Q: What does r2SCAN meta-GGA give for CaHf₇O₁₅ (space group P1, no. 1)?
A: The cohesive energy with SOC is 7.48 eV/atom.

Task: estimate the r2SCAN+rVV10 result for AgAsF₆Se₃ (space group C2/m, no. 12).
Answer: in-plane conduction-band effective mass 1.7 mₑ, electron density-of-states effective mass 2.2 mₑ, N_C (300 K) 7.9e+19 cm⁻³, energy separation to the next conduction band 0.11 eV, valence-band hole effective mass 4.0 mₑ and hole effective mass parallel to the layers 3.1 mₑ

Q: What does r2SCAN+rVV10 give for C₁₄H₄N₄O₂S₂ (space group P2₁/c, no. 14)?
A: The effective mass of electrons along the crystallographic a axis is 2.4 mₑ and the electron effective mass m_e* along the b direction is 4.2 mₑ.

Task: estimate the r2SCAN+rVV10 result for CeClS (space group Pbca, no. 61).
Answer: V/N 26.8 A^3/atom

Task: estimate the r2SCAN+rVV10 shifted to the HSE06 gap result for B₂Br₈KLi (space group R-3, no. 148).
Answer: direct absorption onset at α = 1 μm⁻¹ 6.00 eV, calculated absorption edge offset above E_g 0.05 eV, direct absorption onset at α = 10 μm⁻¹ 6.37 eV, direct contribution to the absorption coefficient at 589 nm 0.00 per μm and limiting efficiency of a 0.5-micrometre-thick solar cell based on the direct absorption spectrum 0.0 %

Q: What does r2SCAN+rVV10 give for BrCd₃I₂P (space group Pm, no. 6)?
A: The pressure coefficient of the band gap dE_g/dP is 8.7 meV/GPa, the calculated bandgap volume deformation potential α_V is -0.16 eV, the calculated rate of change of the minimum vertical gap with the natural logarithm of volume is -0.16 eV and the K is 18.5 GPa.

Q: What does r2SCAN+rVV10 give for C₆H₁₂ClCuNO₅ (space group Cc, no. 9)?
A: The V_zz(N) is -6.70 ×10²¹ V/m², the η of the EFG at N is 0.35, the size of the N NMR quadrupolar coupling C_Q is 3.31 MHz, the highest NQR transition frequency for N is 2.77 MHz, the V_zz(Cu) is -12.3 ×10²¹ V/m² and the η of the EFG at Cu is 0.15.

Q: What does r2SCAN meta-GGA give for In₂Pt₂Sc (space group Pmmn, no. 59)?
A: The interband imaginary permittivity ε″ at 0.5 eV is 75, the interband imaginary permittivity ε″ at 0.75 eV is 39, the interband imaginary permittivity ε″ at 1 eV is 21, the interband imaginary permittivity ε″ at 1.25 eV is 16, the interband imaginary permittivity ε″ at 1.5 eV is 17 and the interband imaginary permittivity ε″ at 2 eV is 18.

Task: estimate the r2SCAN meta-GGA result for AuIn₂Yb (space group Cmcm, no. 63).
Answer: shortest Au–In distance 2.82 Å and shortest Yb–Au distance 3.09 Å

Q: What does r2SCAN with spin–orbit coupling give for F₆NaTl₂Y (space group C2/m, no. 12)?
A: The r2SCAN gap with SOC is 4.53 eV.

Task: estimate the r2SCAN+rVV10 result for CdBiSb (space group P1).
Answer: reflectivity for light of wavelength 450 nm 74 %, reflectivity for light of wavelength 550 nm 72 %, reflectivity for light of wavelength 633 nm 74 % and reflectivity for light of wavelength 650 nm 75 %

Q: What does r2SCAN+rVV10 give for HfSb₃Sc₂ (space group I4/mmm, no. 139)?
A: The Sb 5p electron count per atom (filled states) is 3.9 and the mean energy of the filled antimony 5p states measured from the Fermi level is -3.24 eV.

Q: What does r2SCAN+rVV10 give for AsF₁₀Nb (space group P-1, no. 2)?
A: The Nb 4d electron count per atom (filled states) is 2.2, the barycentre of the filled part of the Nb 4d band referenced to the valence band edge E_v is -3.23 eV, the As 4s electron count per atom (filled states) is 0.6, the barycentre of the filled part of the As 4s band referenced to the valence band edge E_v is -8.42 eV, the As 4p electron count per atom (filled states) is 0.9 and the barycentre of the filled part of the As 4p band referenced to the valence band edge E_v is -4.59 eV.

Q: What does r2SCAN meta-GGA give for Ba₃In₂Rh₂ (space group Pbcm, no. 57)?
A: The shortest Rh–In distance is 2.76 Å, the shortest Ba–Rh distance is 3.01 Å and the shortest Ba–In distance is 3.32 Å.

Q: What does r2SCAN meta-GGA give for MnPd₂Sn₄ (space group R-3m, no. 166)?
A: The average QTAIM charge of Mn is 0.61 e, the average QTAIM charge of Pd is -0.87 e and the average QTAIM charge of Sn is 0.29 e.

Q: What does r2SCAN+rVV10 give for NaClO₂·3H₂O (space group P-1, no. 2)?
A: The stiffness matrix element C44 is 10.1 GPa, the stiffness matrix element C55 is 9.5 GPa, the stiffness matrix element C66 is 10.3 GPa, the stiffness matrix element C14 is -0.7 GPa, the stiffness matrix element C15 is 4.0 GPa and the stiffness matrix element C16 is 2.8 GPa.

Task: estimate the r2SCAN+rVV10 result for Hf₄PTe₅ (space group C2/m, no. 12).
Answer: unscreened Drude plasma energy 2.28 eV, smallest principal value of unscreened ħω_p 1.08 eV, lowest plasmon frequency 18.28 eV, solar absorptance of an opaque sample 56 %, visible transmittance T_vis at a film thickness of 10 nm 30 % and hyperbolic window width 0.34 eV

Task: estimate the r2SCAN meta-GGA result for AgCrSe₃Sr (space group P2₁/m, no. 11).
Answer: stiffness matrix element C44 29.4 GPa, stiffness matrix element C55 19.6 GPa, stiffness matrix element C66 39.5 GPa, stiffness matrix element C15 -8.2 GPa, stiffness matrix element C25 -2.6 GPa and stiffness matrix element C35 9.6 GPa

Task: estimate the r2SCAN meta-GGA result for Ag₂BaZn₄ (space group I4/mmm, no. 139).
Answer: compression modulus 63 GPa

Task: estimate the r2SCAN meta-GGA result for Ca₂MgRh₂Sn₃ (space group Cm, no. 8).
Answer: DOS at E_F with SOC 0.42 per eV per atom

Q: What does r2SCAN with spin–orbit coupling give for VOF₃ (vanadyl trifluoride) (space group P1, no. 1)?
A: The spin splitting of the valence band is 0.00 meV and the conduction-band spin splitting is 0.00 meV.

Task: estimate the r2SCAN+rVV10 result for As₂Ba₅OSe (space group Cmc2₁, no. 36).
Answer: stiffness matrix element C44 11.4 GPa, stiffness matrix element C55 26.1 GPa and stiffness matrix element C66 19.0 GPa

Q: What does r2SCAN meta-GGA give for GaMg (space group Pmma, no. 51)?
A: The average QTAIM charge of Mg is 1.52 e and the average QTAIM charge of Ga is -1.52 e.

Task: estimate the r2SCAN meta-GGA result for BiF₆NaTl₂ (space group P2₁/c, no. 14).
Answer: V_zz(Bi) -4.54 ×10²¹ V/m², η of the EFG at Bi 0.62, size of the Bi NMR quadrupolar coupling C_Q 46.3 MHz and highest NQR transition frequency for Bi 7.47 MHz